First-principles data

With DFT-r2SCAN, we obtain for Ba4Au3Ga in Pmm2 a unscreened plasma energy of free electrons of 2.90 eV, a least unscreened plasma energy over polarisations of 1.59 eV, a lowest plasmon of 7.40 eV, a plasmonic quality −ε1/ε2 at 633 nm of 0.50, a sunlight absorbed by an opaque piece of 46 % and a daylight through a 10 nm film of 50 %.

Calculations on TiRu3Al2 in P4/mmm with DFT-r2SCAN yield a unscreened plasma energy of free electrons of 6.07 eV, a least unscreened plasma energy over polarisations of 5.74 eV, a lowest plasmon of 19.92 eV, a sunlight absorbed by an opaque piece of 45 %, a daylight through a 10 nm film of 28 % and a width of hyperbolic range of 0.00 eV.